Simulation summary

Formula, Symmetry, Method, Voigt–Reuss–Hill shear modulus [GPa], E_Hill [GPa], Second-order elastic constant C11 [GPa], Second-order elastic constant C12 [GPa], Second-order elastic constant C13 [GPa], Second-order elastic constant C33 [GPa]
Al₄BaSi₃, "P4/mmm, tetragonal", PET-MAD-S 1.6 (machine-learned potential), 20.66, 54.49, 85.26, 44.17, 32.99, 67.33